Simulation summary

LuH3 [P-3c1], Zr substituting for Lu, 1 in 6
functional: PET-MAD-S 1.6 (machine-learned potential)
energy of substitution: 0.8 eV

PbSnS2 [R-3m], Al substituting for Sn, 1 in 7
functional: PET-OMAD-S (machine-learned potential)
energy of substitution: -0.7 eV

Ga7PAs5Sb [P1], Pb substituting for Ga (site 3 of 7), 1 in 14
functional: PBEsol
remark: doubtful
energy of substitution: 1.6 eV

LaIr2Al3 [P6/mmm], Y substituting for La, 1 in 6
functional: HSE06
remark: doubtful: it includes the strain energy of another functional's geometry
energy of substitution: -0.4 eV

SrPtAu11 [P-1], Ni substituting for Au (next to 11 Au, 1 Pt and 1 Sr), 1 in 22
functional: PBEsol
energy of substitution: 0.7 eV

AuCu₆Sn₅ [P6̄m2, #187], Pt at the Cu position (site 1 of 3), 1-in-18 replacement
functional: MACE-MPA-0 (machine-learned potential)
energy of substitution: -1.3 eV

MnPd5As [P4/mmm], Ge substituting for As, 1 in 4
functional: r2SCAN
energy of substitution: 0.0 eV

RbK₂TeH [P4/mmm, #123], Bi at the Te position, 1-in-8 replacement
functional: r2SCAN
energy of substitution: 2.8 eV

Sc2MnGe2 [P4/mbm], Mo substituting for Mn, 1 in 6
functional: r2SCAN
remark: not the ground state
energy of substitution: 0.4 eV

Ag₃In [C2/m, #12], Ga at the In position, 1-in-8 replacement
functional: PBEsol
energy of substitution: 0.2 eV

Mg₂AgInSe₄ [I4̄2m, #121], Ga at the In position, 1-in-5 replacement
functional: PET-OMat-S (machine-learned potential)
energy of substitution: -0.1 eV

W₂MoS₄Se₂ [P6̄m2, #187], Bi at the Mo position, 1-in-4 replacement
functional: MACE-MPA-0+D3(BJ) (machine-learned potential)
energy of substitution: 5.2 eV

ordered GeS₀.₁₂₅Se₀.₆₂₅Te₀.₂₅ [Pm, #6], Bi at the Te position (site 2 of 2), 1-in-4 replacement
functional: SevenNet-0 (machine-learned potential)
remark: doubtful: it includes the strain energy of another functional's geometry
energy of substitution: 0.9 eV

Hf₂PdCu₂ [P4/mbm, #127], Cd at the Pd position, 1-in-6 replacement
functional: r2SCAN+rVV10
energy of substitution: 0.9 eV

Mg₉In₂Al [P4/mmm, #123], Cd at the Mg position (site 1 of 4), 1-in-36 replacement
functional: PBEsol
energy of substitution: -0.1 eV

CaNiN [P4₂/mmc, #131], Mg at the Ni position, 1-in-8 replacement
functional: PBEsol
energy of substitution: 0.9 eV

AgHS [C2/m, #12], F at the S position, 1-in-16 replacement
functional: SevenNet-l3i5 (machine-learned potential)
energy of substitution: -1.7 eV

ordered GeS₀.₁₂₅Se₀.₈₇₅ [Pm, #6], Br at the Se position (site 3 of 5), 1-in-14 replacement
functional: r2SCAN
remark: doubtful: it includes the strain energy of another functional's geometry
energy of substitution: 0.8 eV

SrAl₂Se₄ [Cccm, #66], Hg at the Al position, 1-in-16 replacement
functional: PBEsol
energy of substitution: 3.1 eV

BaGe2 [Pnma], Sr substituting for Ba (9-fold site), 1 in 16
functional: r2SCAN
energy of substitution: 0.2 eV

Ga₄Al₂P₃As₃ [Pm, #6], Sn at the P position (site 1 of 3), 1-in-6 replacement
functional: SevenNet-l3i5 (machine-learned potential)
energy of substitution: 1.8 eV

Ca₂N [R3̄m, #166], P at the N position, 1-in-16 replacement
functional: r2SCAN
energy of substitution: 0.5 eV

MgLaRhSi₂ [I4̄m2, #119], Bi at the Si position, 1-in-10 replacement
functional: MACE-MPA-0 (machine-learned potential)
energy of substitution: 1.0 eV

ordered Ru₂ZnSn₀.₅Ge₀.₅ [P4/mmm, #123], Sb at the Sn position, 1-in-4 replacement
functional: PBEsol
energy of substitution: -0.2 eV